Formula	Symmetry	System	Theory	Result	measured
ordered Cd0.5Zn0.5Te	P-4m2, No. 115	-1% uniaxial strain along [100]	DFT-PBEsol	lowest optical phonon frequency at Γ (imaginary shown as negative) 41.80 cm-1	-
MgCdZn2S4	P3m1, No. 156	-	MACE-MPA-0 (machine-learned potential)	lowest optical phonon frequency at Γ (imaginary shown as negative) 23.80 cm-1	-
W2Mo2S5Se3	P3m1, No. 156	+1.2% biaxial strain in the (0001) plane	rVV10	lowest optical phonon frequency at Γ (imaginary shown as negative) 16.40 cm-1	-
Ca2NI	R-3m, No. 166	-	SevenNet-0 (machine-learned potential)	lowest optical phonon frequency at Γ (imaginary shown as negative) 76.55 cm-1	-
CuAu-ordered GaP0.5As0.5	-	-3% biaxial strain in the (001) plane, other dimensions held	GFN1-xTB (tight binding)	lowest optical phonon frequency at Γ (imaginary shown as negative) 65.63 cm-1	-
GaInO3	P63/mmc, No. 194	-	DFT-r2SCAN	lowest optical phonon frequency at Γ (imaginary shown as negative) 86.77 cm-1	-
HfMoN2	P-6m2, No. 187	-	DFT-PBE	lowest optical phonon frequency at Γ (imaginary shown as negative) 84.31 cm-1	-
lithium thioindate (LiInS2)	P3m1, No. 156	-	DFT-PBEsol	lowest optical phonon frequency at Γ (imaginary shown as negative) 55.23 cm-1	-
MgAu4Sn	F-43m	-	SevenNet-0 (machine-learned potential)	lowest optical phonon frequency at Γ (imaginary shown as negative) -36.58 cm-1	-
PdCd2	I4/mcm, No. 140	-	SevenNet-0 (machine-learned potential)	lowest optical phonon frequency at Γ (imaginary shown as negative) 51.78 cm-1	-
InAu2Sb3	Imm2	-	PET-MAD-S 1.6 (machine-learned potential)	lowest optical phonon frequency at Γ (imaginary shown as negative) 27.17 cm-1	-
InScN2	Cm	-	DFT-PBEsol	lowest optical phonon frequency at Γ (imaginary shown as negative) 97.13 cm-1; ε_∞ (isotropic average) 6.840	-
R8 silicon	R-3, No. 148	-	DFT-PBEsol	lowest optical phonon frequency at Γ (imaginary shown as negative) 119.7 cm-1	-
Ga2AlBSb4	Cm, No. 8	-	MACE-MPA-0 (machine-learned potential)	lowest optical phonon frequency at Γ (imaginary shown as negative) 49.77 cm-1	-
GaNbC2	P63mc, No. 186	+3% biaxial strain in the (11-20) plane, other dimensions held	DFT-PBEsol	lowest optical phonon frequency at Γ (imaginary shown as negative) 80.37 cm-1	-
ordered Sn0.5Ge0.5Te	Pmn21, No. 31	-	DFT (LDA)	lowest optical phonon frequency at Γ (imaginary shown as negative) 19.56 cm-1	-
BiSbS2I2	Pmn21	-	SevenNet-0+D3(BJ) (machine-learned potential)	lowest optical phonon frequency at Γ (imaginary shown as negative) 27.18 cm-1	-
LaScO3	P2/m	-	MACE-MPA-0 (machine-learned potential)	lowest optical phonon frequency at Γ (imaginary shown as negative) -116.4 cm-1	-
anatase (titanium dioxide)	-	-	DFT-PBEsol	lowest optical phonon frequency at Γ (imaginary shown as negative) 139.6 cm-1; ε_∞ (isotropic average) 6.716	electronic permittivity 6.25 (anatase, at 600 nm)
rhombohedral antimony	-	at 0.5 GPa	DFT-PBE	lowest optical phonon frequency at Γ (imaginary shown as negative) 97.96 cm-1	-
ordered Sc0.8Al0.2N	C2/m, No. 12	-	DFT-PBE	lowest optical phonon frequency at Γ (imaginary shown as negative) 189.2 cm-1	-
Pb2ZrSnO6	P4mm, No. 99	on the lattice of Pb2ZrTiO6	DFT-PBEsol	lowest optical phonon frequency at Γ (imaginary shown as negative) -122.5 cm-1; ε_∞ (isotropic average) 6.101; n_∞ (orientational average) 2.470; birefringence Δn (n_e − n_o) -0.100	-
In2TeSe	-	sheet, -2% biaxial strain in its plane	DFT-PBE	lowest optical phonon frequency at Γ (imaginary shown as negative) 35.93 cm-1	-
GeSb2Se4	I-4m2, No. 119	-	DFT (LDA)	lowest optical phonon frequency at Γ (imaginary shown as negative) -117.2 cm-1	-
ZnAg3	Pm-3m, No. 221	-	CHGNet 0.3.0 (machine-learned potential)	lowest optical phonon frequency at Γ (imaginary shown as negative) 78.94 cm-1	-
NaScW2O8	I-4	-	PET-MAD-S 1.6 (machine-learned potential)	lowest optical phonon frequency at Γ (imaginary shown as negative) 87.70 cm-1	-
NbAs2O6	Pbca, No. 61	-	SevenNet-l3i5 (machine-learned potential)	lowest optical phonon frequency at Γ (imaginary shown as negative) -229.3 cm-1	-
CaMgGe	F-43m, No. 216	-3% biaxial strain in the (111) plane	DFT-PBEsol	lowest optical phonon frequency at Γ (imaginary shown as negative) 202.1 cm-1	-
Pb2CuZnO4	P4/mmm	-	MACE-MPA-0 (machine-learned potential)	lowest optical phonon frequency at Γ (imaginary shown as negative) -111.9 cm-1	-
HfZrO4	I-4m2	+1.5% shear strain between [110] and [001]	DFT-r2SCAN	lowest optical phonon frequency at Γ (imaginary shown as negative) 131.1 cm-1; ε_∞ (isotropic average) 3.998; n_∞ (orientational average) 1.999	-
LuGa2AlO6	R3	-	MACE-MPA-0+D3(BJ) (machine-learned potential)	lowest optical phonon frequency at Γ (imaginary shown as negative) 142.3 cm-1	-
YAl2Si2	P-3m1, No. 164	at 8 GPa	optB88-vdW	lowest optical phonon frequency at Γ (imaginary shown as negative) 162.2 cm-1	-